Computed values

## NbTaO<sub>5</sub> (space group P2<sub>1</sub>/m, No. 11)
PBE results
average electron effective mass: 0.63 m_e